Al3B2Fe5(110) surface [P4/mbm, no. 127]
functional: RPBE
nitrogen adsorption energy calculated with the RPBE functional: -1.49 eV